Computed values

DFT (r2SCAN) run on MnNiRuAl (space group F-43m) finished: shortest Mn–Ni distance = 2.54 Å, shortest Mn–Ru distance = 2.54 Å, shortest Ni–Al distance = 2.54 Å